Simulation summary

formula & space group & case & theory & remark & electron work function [eV] & measured \\
\hline
RuY$_{3}$Ba(10$\bar{1}$0) surface & #194 & 20.2 Å thick & PBEsol & - & 2.7 & - \\
Al$_{3}$CuNi$_{2}$Y$_{3}$ & - & slab cut parallel to the (10$\bar{1}$0) plane, approximately 12 Å thick, indexed in the ordered unit cell, with La on the outermost Y sites & HSE06 & - & 2.4 & - \\
PdRhAs & - & slab cut parallel to the (10$\bar{1}$0) plane, approximately 11 Å thick, indexed in the ordered unit cell, with Ni on the outermost Pd sites & HISS & - & 4.9 & - \\
ZrCuSn & Pnma & (010) surface, 8.6 Å film & optB86b-vdW & - & 4.3 & - \\
AlNiMoTa(110) surface & #216 & 10.8 Å thick & HSE06 & - & 4.5 & - \\
AlZn$_{2}$La$_{3}$ & - & slab cut parallel to the (110) plane, thickness of about 13 Å, with substitution of the outermost Al by In & r2SCAN & - & 3.0 & - \\
Al$_{2}$GaAg$_{3}$(010) surface & #59 & 17.5 Å thick & LDA & - & 4.3 & - \\
PtNiZn3 & C2/c & (001) surface, 8.6 Å film & LDA & - & 5.1 & - \\
Ga$_{2}$Y$_{2}$Mg(100) surface & #127 & 3.7 Å thick & HISS+SOC & - & 3.0 & - \\
MnV$_{10}$(100) surface & #12 & 13.7 Å thick & OFR2 & - & 3.9 & - \\
InCu$_{8}$(100) surface & #139 & 3.9 Å thick & r2SCAN+D3(BJ) & doubtful & 4.2 & - \\
ThSi2-type YSi$_{2}$(110) surface & - & 13.8 Å thick & rev-vdW-DF2 & - & 4.1 & YSi2 (phase not stated): work function 3.48 eV (thermionic emission) \\
PtRh$_{4}$Ti$_{5}$(101) surface & #123 & 11.4 Å thick & HISS & - & 3.8 & - \\
MoV$_{3}$(110) surface & #63 & 4.9 Å thick & rev-vdW-DF2 & - & 3.9 & - \\
Al$_{5}$Y$_{4}$La(101) surface & #123 & 10.6 Å thick & HSE06 & - & 3.4 & - \\
BaPt2Zn4 & - & (100) film, about 8 Å thick (on the ordered crystal's own axes), with Cd for the outermost Zn & LDA & - & 3.7 & - \\
IrB(010) surface & #62 & 7.7 Å thick & r2SCAN & - & 5.0 & - \\
U$_{2}$N$_{3}$(0001) surface & #164 & 11.3 Å thick & PBEsol+SOC & - & 4.0 & - \\
Sb$_{4}$Se$_{3}$Te$_{3}$ & - & Sn substituting for Sb (Sn$_{Sb}$) (site 1 of 4) in a sheet, 12.5% Sn doping & WC & doubtful & 5.1 & - \\
Ni$_{4}$Pt(110) surface & #87 & 8.0 Å thick & r2SCAN & - & 4.4 & - \\
CrTa$_{3}$(110) surface & #123 & 4.5 Å thick & HISS+SOC & - & 4.7 & - \\
Mo$_{10}$Ta(100) surface & #12 & 5.6 Å thick & PBEsol & - & 3.8 & - \\
Ga$_{2}$AgAu$_{2}$Sc(11$\bar{2}$0) surface & #164 & 4.4 Å thick & SOGGA & - & 4.4 & - \\
Sn$_{2}$InNi$_{2}$ & - & slab cut parallel to the (100) plane, ~9 Å thick ({100} of the parent tetragonal lattice), outermost Sn replaced by Sb & PBEsol & - & 4.4 & - \\